Simulation summary

Q: What does hybrid DFT (HSE06) give for V_Si near the interface in SiO<sub>2</sub>/4H-SiC model 3, with SiO<sub>2</sub> on both polar faces (0.6 Å into the 4H-SiC from interface 1, the Si face, (0001), of 4H-SiC against SiO2, at a site bonded to 3 C + 1 O) (remark: one site in one model; this method missed its lab check)?
A: The isotropic C-13 hyperfine coupling of the atom with the most spin (charge state -1) is 127.5 MHz.

Q: What does hybrid DFT (HSE06) give for carbon in place of oxygen plus added hydrogen close to where amorphous Al<sub>2</sub>O<sub>3</sub> meets the (001) surface of bixbyite-phase In<sub>2</sub>O<sub>3</sub> (6.2 Å into the bixbyite In2O3 from interface 1) (remark: one site in one model; this method missed its lab check)?
A: The isotropic C-13 hyperfine coupling of the atom with the most spin (charge state +2) is 54.6 MHz.